Simulation summary

## hydroxylated monoclinic HfO2(001), with 7.6 bridging OH per nm², then modified (OH replaced by Br: 3.8 per nm²), recoil ejection of Br from the surface, kick along the outward normal to the Br atom, which has 2 Br-Hf bonds to the surface and lies 0.87 Å below the highest atom, 1.06 nm² cell at 0 K
r2SCAN molecular dynamics results
remark: not checked against measurements; the fragment may still share charge with the slab where its flight was stopped
est. post-escape outward K.E. of Br (recoil energy 6.37 eV): 0.30 eV

## low-cristobalite SiO2(101) carrying 4.9 single silanol (≡Si–OH) sites per nm², etch step (*NH)2(*O)SiF + CH3F(g) → (*NH)2SiF2 + *OCH3 (CH3F breaking the Si-O back bond; NH in place of two of the site's O neighbours), lateral cell size: 1.63 nm²
RPBE//r2SCAN+rVV10 results
remark: not checked against measurements
reaction energy ΔEr (product relative to isolated reactants): 1.38 eV